amorphous HfO2 with 6.7 F per nm², reaction F* + HfCl4 → Cl* + HfFCl3, 1.19 nm² cell, gas at 10 Pa / transition-state theory on optB88-vdW//r²SCAN+rVV10 (remark: r2SCAN+rVV10 missed its lab check on sticking probabilities; includes a rearrangement of the surface; one patch of a glass that a learned potential made; the product can fall back, so it assumes a further step that takes 1 s; the saddle may be that of another motion; the slab has a lower form) / log10 of the net turnover frequency in s⁻¹ at 150 °C, neglecting competing reactions -0.4 / log10 of the net turnover frequency in s⁻¹ at 250 °C, neglecting competing reactions 3.0 / log10 of the net turnover frequency in s⁻¹ at 350 °C, neglecting competing reactions 3.9 / log10 of the net turnover frequency in s⁻¹ at 450 °C, neglecting competing reactions 3.9
TiN (100), bare, reaction [C6H5S]* + MoCl5 → Cl* + [C6H5S]MoCl4* at a full inhibitor layer of benzenethiol (bound by PhSH → C6H5S* + ½ H2; 2.8 per nm²), 1.78 nm² cell, gas at 10 Pa / transition-state theory on optB88-vdW//r²SCAN+rVV10 (remark: not checked against measurements; from a constrained structure, not a true saddle; in the adsorbed product the ligand only bridges to the surface; no saddle was found; the product can fall back, so it assumes a further step that takes 1 s; with estimated vibrations) / log10 of the net turnover frequency in s⁻¹ at 250 °C, neglecting competing reactions -1.6 / log10 of the net turnover frequency in s⁻¹ at 400 °C, neglecting competing reactions -1.1 / log10 of the net turnover frequency in s⁻¹ at 550 °C, neglecting competing reactions -0.8
bare ruthenium(0001), reaction [C6H5S]* + Ru(tmm)(CO)3 → [C6H5S]Ru(tmm)(CO)2* + CO (Ru(tmm)(CO)3 = tricarbonyl(trimethylenemethane)ruthenium) at a full inhibitor layer of benzenethiol (bound by PhSH → C6H5S* + ½ H2; 1.9 per nm²), 1.57 nm² cell, gas at 10 Pa / transition-state theory on r²SCAN+rVV10 (remark: not checked against measurements; from a constrained structure, not a true saddle; with estimated vibrations) / log10 of the net turnover frequency in s⁻¹ at 150 °C, neglecting competing reactions -7.1 / log10 of the net turnover frequency in s⁻¹ at 250 °C, neglecting competing reactions -6.0 / log10 of the net turnover frequency in s⁻¹ at 350 °C, neglecting competing reactions -5.2
methylated amorphous SiO2 (a model of SiOCH), with 2.8 Si-CH3 and 1.4 OH per nm², reaction O-H* + Cu(dmap)2 → O-Cu(dmap)* + Hdmap (Cu(dmap)2 = bis(1-dimethylamino-2-propoxo)copper) at a full inhibitor layer of (dimethylamino)trimethylsilane (bound by SiMe3(NMe2) + H* → SiC3H9* + C2H7N; 0.7 per nm²), 1.45 nm² cell, gas at 10 Pa / transition-state theory on rev-vdW-DF2//r²SCAN+rVV10 (remark: not checked against measurements; one patch of a glass that a learned potential made; the slab may have a lower form; with estimated vibrations) / log10 of the net turnover frequency in s⁻¹ at 150 °C, neglecting competing reactions -3.6 / log10 of the net turnover frequency in s⁻¹ at 250 °C, neglecting competing reactions -2.3 / log10 of the net turnover frequency in s⁻¹ at 350 °C, neglecting competing reactions -2.1
OH-terminated a-WO3 (4.1 OH/nm²) as a model for tungsten native oxide, reaction O-H* + MoO2Cl2 → O-MoO2Cl* + HCl at a full inhibitor layer of 3-hexyne (bound by hexyne + H* → C6H11*; 2.7 per nm²), less one molecule per cell,, 1.46 nm² cell, gas at 10 Pa / transition-state theory on rev-vdW-DF2//r²SCAN+rVV10 (remark: not checked against measurements; one patch of a glass that a learned potential made; the top may be a constrained point on the way into the layer; with estimated vibrations) / log10 of the net turnover frequency in s⁻¹ at 250 °C, neglecting competing reactions -1.4 / log10 of the net turnover frequency in s⁻¹ at 400 °C, neglecting competing reactions -1.2 / log10 of the net turnover frequency in s⁻¹ at 550 °C, neglecting competing reactions -1.1
bare copper(111), reaction [C6H4N3]* + Ru(tmm)(CO)3 → [C6H4N3]Ru(tmm)(CO)2* + CO (Ru(tmm)(CO)3 = tricarbonyl(trimethylenemethane)ruthenium) at a full inhibitor layer of benzotriazole (bound by benzotriazole → C6H4N3* + ½ H2; 4.7 per nm²), 1.48 nm² cell, gas at 10 Pa / transition-state theory on optB88-vdW//r²SCAN+rVV10 (remark: not checked against measurements; from a constrained structure, not a true saddle; the final products' energy is unknown; with estimated vibrations) / log10 of the net turnover frequency in s⁻¹ at 150 °C, neglecting competing reactions -43.4 / log10 of the net turnover frequency in s⁻¹ at 250 °C, neglecting competing reactions -35.3 / log10 of the net turnover frequency in s⁻¹ at 350 °C, neglecting competing reactions -29.8
amorphous Si3N4 with surface densities of 4.3 NH2 and 4.3 NH per nm², reaction Mo(CO)6 → MoC6O6(NH2)* (in which the surface's Si-N bond parts, with what it took from the surface in brackets) at a full inhibitor layer of octylphosphonic acid (bound by OctPO3H2 + NH2* → PC8H18O3* + NH3; 4.3 per nm²), less one molecule per cell,, 1.16 nm² cell, gas at 10 Pa / transition-state theory on optB88-vdW//r²SCAN+rVV10 (remark: not checked against measurements; from a constrained structure, not a true saddle; its edge-sharing tetrahedra may be unusually reactive; one patch of a glass that a learned potential made; the final products' energy is unknown; the reference layer relaxed to a lower form; the slab has a lower form; with estimated vibrations) / log10 of the net turnover frequency in s⁻¹ at 150 °C, neglecting competing reactions -47.3 / log10 of the net turnover frequency in s⁻¹ at 250 °C, neglecting competing reactions -38.3 / log10 of the net turnover frequency in s⁻¹ at 350 °C, neglecting competing reactions -32.2
disordered RuO2 layer on Ru(0001), with 3.8 OH per nm² (a model of ruthenium's native oxide), reaction [C5H7O2]* + Ru(tmm)(CO)3 → [C5H7O2]Ru(tmm)(CO)2* + CO (Ru(tmm)(CO)3 = tricarbonyl(trimethylenemethane)ruthenium) at a full inhibitor layer of acetylacetone (enol) (bound by Hacac + OH* → C5H7O2* + H2O; 2.5 per nm²), less one molecule per cell,, 1.57 nm² cell, gas at 10 Pa / transition-state theory on rev-vdW-DF2//r²SCAN+rVV10 (remark: not checked against measurements; a structure isn't fully relaxed; an upper limit; from a constrained structure, not a true saddle; its electronic state is in doubt; one patch of a glass that a learned potential made; the final products' energy is unknown; the true top may be higher; with estimated vibrations) / log10 of the net turnover frequency in s⁻¹ at 150 °C, neglecting competing reactions -24.8 / log10 of the net turnover frequency in s⁻¹ at 250 °C, neglecting competing reactions -20.3 / log10 of the net turnover frequency in s⁻¹ at 350 °C, neglecting competing reactions -17.2
bare tungsten(110), reaction SiH3(NiPr2) → SiH2(NiPr2)* + H* (SiH3(NiPr2) = (diisopropylamino)silane) at a full inhibitor layer of aniline (bound by aniline → C6H6N* + ½ H2; 2.7 per nm²), 1.48 nm² cell, gas at 10 Pa / transition-state theory on r²SCAN+rVV10 (remark: not checked against measurements; a higher saddle may lie on the way; an unconfirmed saddle; assumes that the H is carried off; with estimated vibrations) / log10 of the net turnover frequency in s⁻¹ at 150 °C, neglecting competing reactions 4.3 / log10 of the net turnover frequency in s⁻¹ at 250 °C, neglecting competing reactions 4.3 / log10 of the net turnover frequency in s⁻¹ at 350 °C, neglecting competing reactions 4.3
amorphous Al2O3 with 7.2 OH per nm², reaction MoCl5 → MoCl4* + Cl* at a full inhibitor layer of octylphosphonic acid (bound by OctPO3H2 → OctPO3H2*; 4.5 per nm²), 1.11 nm² cell, gas at 10 Pa / transition-state theory on rev-vdW-DF2//r²SCAN+rVV10 (remark: not checked against measurements; from a constrained structure, not a true saddle; one patch of a glass that a learned potential made; the final products' energy is unknown; the reference layer relaxed to a lower form; the slab has a lower form; with estimated vibrations) / log10 of the net turnover frequency in s⁻¹ at 250 °C, neglecting competing reactions -48.1 / log10 of the net turnover frequency in s⁻¹ at 400 °C, neglecting competing reactions -37.9 / log10 of the net turnover frequency in s⁻¹ at 550 °C, neglecting competing reactions -31.4
amorphous TiO2 with 4.1 OH per nm², carrying the product of O-H* + RuCp2 → O-Ru(C5H5)* + CpH, reaction Ru(C5H5)* + H2 → RuH* + CpH, 1.46 nm² cell, gas at 10 Pa / transition-state theory on r²SCAN+rVV10 (remark: not checked against measurements; a higher saddle may lie on the way; a structure isn't fully relaxed; includes a rearrangement of the surface; one patch of a glass that a learned potential made; the adsorbed and transition states count from slightly different forms of the surface; the reference surface relaxed to a lower form; with estimated vibrations) / log10 of the net turnover frequency in s⁻¹ at 150 °C, neglecting competing reactions -28.7 / log10 of the net turnover frequency in s⁻¹ at 250 °C, neglecting competing reactions -21.9 / log10 of the net turnover frequency in s⁻¹ at 350 °C, neglecting competing reactions -17.4 / log10 of the net turnover frequency in s⁻¹ at 450 °C, neglecting competing reactions -14.1